Simulation summary

formula & space group & case & experimental value & method & remark & result \\
\hline
tetragonal gallium monosulfide & I4/mcm, no. 140 & - & GaS (hexagonal, P63/mmc): density = 3.75 g/cm³ & DFT (LDA) & - & density 4.390 g/cm³; mean distance to the nearest neighbour 2.447 Å; lattice constant a 7.227 Å; lattice constant c 5.896 Å; mean distance from the Ga site to its first shell of neighbours 2.998 Å \\
hexagonal Zr$_3$Fe$_2$Sb$_3$P & P6$_3$/mcm, no. 193 & - & - & DFT (PBE) & - & volume 19.3 Å³/atom \\
IrMoO5 & Amm2 & -1.6% biaxial strain in the (001) plane & - & PET-OMat-S (machine-learned potential) & - & volume 13.0 Å³/atom \\
hexagonal Sc$_2$AlP$_3$ & P-6m2, no. 187 & - & - & DFT (LDA) & - & density of states within about 0.2 eV of the Fermi level 0.190 states/eV per atom \\
ZrTi3S8 & C222 & - & - & DFT (r2SCAN) & - & volume 21.1 Å³/atom \\
orthorhombic barium metatitanate & - & - & BaTiO3 (perovskite): band gap = 3.2 eV (approximate, undoped) & hybrid DFT (HSE06) & - & theoretical band gap 3.78 eV \\
orthorhombic SiGe & I2$_1$2$_1$2$_1$, no. 24 & - & - & DFT (PBEsol) & doubtful & static dielectric constant 15.6 \\
tetragonal W$_7$Mo & P-4m2, no. 115 & ε_[110] = -3%, uniaxial & - & DFT (r2SCAN) & - & mean transverse strain 1.042 % \\
triclinic TaNbW$_2$S$_8$ & P1, no. 1 & biaxial ε$_∥$ = -3%, (100) plane & - & PBE+D3(BJ) & doubtful: it relaxed to a cell whose proportions differ from the given one's by over 8% & volume 17.2 Å³/atom \\
Nb2CoFeS2 & Pm & on the lattice of Nb2CoAlS2 & - & DFT (PBE) & - & net magnetic moment 0.56 μB/atom \\
trigonal Y$_3$C$_2$I & P-3m1, no. 164 & - & - & DFT (PBE) & - & mean electron effective mass 0.32 m_e \\
triclinic CuFeV$_4$O$_{12}$ & P-1, no. 2 & ε_[100] = -1%, uniaxial & - & DFT (LDA) & - & theoretical band gap 0.00 eV \\
cubic CuIn$_5$O$_8$ & F-43m, no. 216 & - & - & MACE-MPA-0 (machine-learned potential) & - & formation energy -1.51 eV/atom \\
orthorhombic CaMgAsI & Pmm2, no. 25 & +3% biaxial strain in (001), no Poisson relaxation & - & AM05 & - & energy relative to the unstrained cell 10.45 meV/atom; mean in-plane stress, positive in tension 1.485 GPa \\
orthorhombic silicon(IV) oxide & Ima2, no. 46 & biaxial ε$_∥$ = +2%, (001) plane & unstrained SiO2 (amorphous, fused silica): band gap = 9.0 eV (298 K) & HSEsol & - & theoretical band gap 7.34 eV \\
Pt2ZnAg & P4/mmm & - & - & rSCAN & doubtful & mean Fermi velocity 6.211 10⁵ m/s \\